Computed values

gallium arsenide GaAs, complex formed by an oxygen-on-arsenic substitution and a gallium vacancy, charge 0, spin 1, about Cs symmetry, nucleus: As with 4 Ga at 2.45 to 2.47 Å, 4.09 Å from the atom with the most spin, mean of 2 alike by HSE (remark: the isotropic part lacks core polarization; in a test radical the isotropic part was over 25% off the all-electron value) → isotropic ⁷⁵As hyperfine coupling a 7.31 MHz, axial ⁷⁵As hyperfine coupling b (A∥ = a + 2b) 7.13 MHz